Computed values

La2Sc2AlN5 in R3m / GGA-PBEsol / lowest Γ-point phonon frequency excluding acoustic modes (imaginary reported as negative): -202.8 1/cm
WNbSiN in Pmm2 / PET-MAD-S 1.6 (machine-learned potential) / lowest Γ-point phonon frequency excluding acoustic modes (imaginary reported as negative): 162.3 1/cm
tetragonal Na₂BaP₂ in I4/mmm, no. 139 / GGA-PBEsol / lowest Γ-point phonon frequency excluding acoustic modes (imaginary reported as negative): 91.12 1/cm
tetragonal InSn in P4/mmm, no. 123 / GGA-PBEsol / lowest Γ-point phonon frequency excluding acoustic modes (imaginary reported as negative): 34.10 1/cm
B2ClBr5 in Pm, at 2 GPa / HSE06+D3 / lowest Γ-point phonon frequency excluding acoustic modes (imaginary reported as negative): 36.97 1/cm
monoclinic Cs₂KInI₄ in P2/m, no. 10 / GGA-PBEsol / lowest Γ-point phonon frequency excluding acoustic modes (imaginary reported as negative): 19.46 1/cm / average high-frequency dielectric constant: 3.603 / static refractive index n(0) averaged over directions: 1.898
CdAt2 in R-3m, at 1 GPa / HSE06+D3 / lowest Γ-point phonon frequency excluding acoustic modes (imaginary reported as negative): 39.39 1/cm
tetragonal ordered Hf₀.₅Zr₀.₅O₂ in P4̄m2, no. 115, [001], [110] shear strain component = +4.5% / r2SCAN meta-GGA / lowest Γ-point phonon frequency excluding acoustic modes (imaginary reported as negative): 93.22 1/cm
orthorhombic Ga₅BAs₆ in Pmm2, no. 25 / r2SCAN meta-GGA / lowest Γ-point phonon frequency excluding acoustic modes (imaginary reported as negative): 62.41 1/cm / directionally averaged lattice thermal conductivity κL at room temperature: 25.01 W/m-K / average lattice thermal conductivity of the isotopically pure crystal at room temperature: 25.49 W/m-K
NbNiIrPt in Pmmm / r2SCAN meta-GGA / lowest Γ-point phonon frequency excluding acoustic modes (imaginary reported as negative): 75.76 1/cm
monoclinic Nb₂Ta in C2/m, no. 12, +1% uniaxial deformation along [100] / GGA-PBEsol (remark: doubtful: it relaxed to a cell whose proportions differ from the given one's by over 8%) / lowest Γ-point phonon frequency excluding acoustic modes (imaginary reported as negative): 151.9 1/cm
tetragonal BaAuIn₃ in I4mm, no. 107, -2% biaxial strain parallel to (110) / PET-MAD-S 1.6 (machine-learned potential) / lowest Γ-point phonon frequency excluding acoustic modes (imaginary reported as negative): 47.33 1/cm
orthorhombic Sc₄YAlN₆ in Amm2, no. 38 / PET-OMat-S (machine-learned potential) / lowest Γ-point phonon frequency excluding acoustic modes (imaginary reported as negative): -181.4 1/cm
ω-Fe / EAM (force field) / lowest Γ-point phonon frequency excluding acoustic modes (imaginary reported as negative): -193.8 1/cm
HgF2 in Pnma, +3% uniaxial strain along [100], other dimensions held / GGA-PBEsol / lowest Γ-point phonon frequency excluding acoustic modes (imaginary reported as negative): 20.10 1/cm
orthorhombic Co₃Al₂Ge₂ in Immm, no. 71, +1% equibiaxial strain in (100), other strain components zero / CHGNet 0.3.0 (machine-learned potential) / lowest Γ-point phonon frequency excluding acoustic modes (imaginary reported as negative): 47.48 1/cm